Simulation summary

Within r2SCAN, an O atom (bonded to 1 In and 3 Zn at 1.93 to 2.29 Å) (the higher in coupling of 2 such) in amorphous In-Zn oxide (In:Zn = 1:5) (defect-free, quenched sample 3) (remark: such values missed their lab check; a learned potential made the glass) is found to have a C_Q(¹⁷O) of 2.11 MHz and an asymmetry ηQ of the quadrupole coupling tensor of 0.47.
An O atom (of a hydroxyl; neighbours Ga at 1.85 Å (which has 4 O), Ga at 1.90 Å (4 O); H at 0.996 Å; 1.0 Å from the defect) at interstitial H (charge -1; as a hydroxyl; nearest metals Ga at 2.4 Å, Ga at 2.4 Å, Ga at 2.6 Å, Ga at 2.9 Å and Ga at 3.0 Å) in a-GaZnO (Ga:Zn = 2:1) was studied in r2SCAN (remark: such values missed their lab check; a learned potential made the glass; metals trap two of the electrons; includes a lasting rearrangement of the glass; the sign means little, as η is near 1), where its C_Q(¹⁷O) equals 5.94 MHz and its asymmetry ηQ of the quadrupole coupling tensor equals 0.79.
Within HSE06 on r²SCAN geometries, an O atom (bonded to 1 In, 1 Ga and 1 Zn at 1.84 to 2.17 Å) in amorphous In-Ga-Zn-O (In:Ga:Zn = 2:1:2) (defect-free, quenched sample 6) (remark: such values missed their lab check; a learned potential made the glass) is found to have a C_Q(¹⁷O) of 4.88 MHz.
Within r2SCAN, an O atom (bonded to 4 In at 2.14 to 2.15 Å) in amorphous In-Ga oxide (In:Ga = 3:1) (defect-free, quenched sample 6) (remark: such values missed their lab check; a learned potential made the glass) is found to have a C_Q(¹⁷O) of -2.01 MHz and an asymmetry ηQ of the quadrupole coupling tensor of 0.80.
An O atom (bonded to 2 In and 1 Ga at 1.86 to 2.12 Å) in amorphous In-Ga-Zn-O (In:Ga:Zn = 3:2:1) (defect-free, quenched sample 3) was studied in HSE06 on r²SCAN geometries (remark: such values missed their lab check; a learned potential made the glass), where its C_Q(¹⁷O) equals 6.31 MHz.
Within HSE06 on r²SCAN geometries, an O atom (bonded to 1 In, 1 Ga and 2 Zn; 3.05 Å from the defect) at an O vacancy holding one H (charge -1; as H on metal; the missing O was bonded to 2 In, 1 Ga and 1 Zn; nearest metals In at 2.0 Å, In at 2.2 Å, Zn at 2.5 Å, Ga at 3.0 Å and Zn at 3.1 Å) in amorphous In-Ga-Zn oxide (In:Ga:Zn = 2:1:3) (remark: such values missed their lab check; a learned potential made the glass; metals trap two of the electrons, and in HSE06 such forms are almost never as stable as charge +1) is found to have a C_Q(¹⁷O) of 1.76 MHz.
An O atom (bonded to 3 Ga; 3.55 Å from the defect) at an O vacancy holding one H (charge -1; as H on metal; the missing O was bonded to 1 In, 1 Ga and 1 Zn; nearest metals In at 1.8 Å, Zn at 2.1 Å, Ga at 2.3 Å, In at 3.2 Å and In at 3.3 Å) in amorphous In-Ga-Zn-O (In:Ga:Zn = 2:3:1) was studied in HSE06 on r²SCAN geometries (remark: such values missed their lab check; a learned potential made the glass; it may ionize in a larger cell; metals trap two of the electrons, and in HSE06 such forms are almost never as stable as charge +1; includes a lasting rearrangement of the glass), where its C_Q(¹⁷O) equals 5.97 MHz.
An O atom (bonded to 4 Ga; to 3 Ga without the defect; 3.12 Å from the defect) at an O vacancy (charge +2; the missing O was bonded to 3 Ga; nearest metals Ga at 1.8 Å, Ga at 2.4 Å, Ga at 2.6 Å, Ga at 2.9 Å and Ga at 3.3 Å) in a-GaZnO (Ga:Zn = 5:1) was studied in LAK on r²SCAN geometries (remark: such values missed their lab check; a learned potential made the glass; includes a lasting rearrangement of the glass; the sign means little, as η is near 1), where its C_Q(¹⁷O) equals 1.28 MHz.
An O atom (bonded to 3 In; 3.03 Å from the defect) at an O vacancy holding one H (charge +1; as H on metal; the missing O was bonded to 4 In; nearest metals In at 2.0 Å, In at 2.5 Å, In at 2.6 Å, In at 3.4 Å and In at 4.2 Å) in amorphous In-Ga-Zn-O (In:Ga:Zn = 10:1:1) was studied in HSE06 on r²SCAN geometries (remark: such values missed their lab check; a learned potential made the glass), where its C_Q(¹⁷O) equals 3.66 MHz.
An O atom (bonded to 3 Ga at 1.78 to 2.01 Å) in Ga2O3 in the amorphous phase (defect-free, quenched sample 5) was studied in HSE06 on r²SCAN geometries (remark: such values missed their lab check; a learned potential made the glass), where its C_Q(¹⁷O) equals -4.98 MHz.
Within LAK on r²SCAN geometries, an O atom (bonded to 3 In and 1 Ga; 2.88 Å from the defect) at interstitial H (charge +1; as a hydroxyl; nearest metals Ga at 2.4 Å, Zn at 2.5 Å, In at 2.6 Å, In at 3.1 Å and Zn at 3.1 Å) in non-crystalline InGaZnO4 formed by cooling at 3 kelvin per picosecond (remark: such values missed their lab check; a learned potential made the glass) is found to have a C_Q(¹⁷O) of 2.26 MHz.
An O atom (bonded to 3 Ga; 3.38 Å from the defect) at interstitial H (charge -1; as H on metal; nearest metals Ga at 1.6 Å, Ga at 1.8 Å, Ga at 2.9 Å, Ga at 3.1 Å and In at 3.2 Å) in a-InGaO (In:Ga = 1:2) was studied in r2SCAN (remark: such values missed their lab check; a learned potential made the glass; usually not the lowest form at this charge; includes a lasting rearrangement of the glass), where its C_Q(¹⁷O) equals 6.19 MHz and its asymmetry ηQ of the quadrupole coupling tensor equals 0.13.
An O atom (bonded to 2 In and 1 Ga at 1.83 to 2.13 Å) in amorphous In-Ga oxide (In:Ga = 2:1) (defect-free, quenched sample 6) was studied in r2SCAN (remark: such values missed their lab check; a learned potential made the glass), where its C_Q(¹⁷O) equals 4.83 MHz and its asymmetry ηQ of the quadrupole coupling tensor equals 0.14.
Within LAK on r²SCAN geometries, an O atom (neighbours Zn at 1.97 Å (which has 4 O), In at 2.04 Å (4 O), In at 2.10 Å (6 O); 2.36 Å from the defect) at interstitial H (charge -1; as H on metal; nearest metals Zn at 1.6 Å, Zn at 1.7 Å, Zn at 2.0 Å, Zn at 2.6 Å and Zn at 3.4 Å) in a-InZnO (In:Zn = 1:3) (remark: such values missed their lab check; a learned potential made the glass; usually not the lowest form at this charge) is found to have a C_Q(¹⁷O) of 4.59 MHz and an asymmetry ηQ of the quadrupole coupling tensor of 0.36.
An O atom (bonded to 2 Ga and 1 Zn; 2.35 Å from the defect) at interstitial H (charge -1; as a hydroxyl; nearest metals Ga at 2.4 Å, Ga at 2.6 Å, Zn at 2.7 Å, Ga at 2.8 Å and Ga at 2.8 Å) in a-GaZnO (Ga:Zn = 1:1) was studied in r2SCAN (remark: such values missed their lab check; a learned potential made the glass; metals trap two of the electrons), where its C_Q(¹⁷O) equals 4.39 MHz and its asymmetry ηQ of the quadrupole coupling tensor equals 0.39.
Within r2SCAN, an O atom (bonded to 1 In, 1 Ga and 1 Zn; 2.64 Å from the defect) at an O vacancy holding one H (charge -1; as H on metal; the missing O was bonded to 4 In; nearest metals In at 1.7 Å, In at 1.8 Å, In at 2.2 Å, In at 2.4 Å and Zn at 3.2 Å) in amorphous In-Ga-Zn-O (In:Ga:Zn = 5:1:3) (remark: such values missed their lab check; a learned potential made the glass; it may ionize in a larger cell; metals trap two of the electrons, and in HSE06 such forms are almost never as stable as charge +1; the sign means little, as η is near 1) is found to have a C_Q(¹⁷O) of -4.54 MHz and an asymmetry ηQ of the quadrupole coupling tensor of 0.90.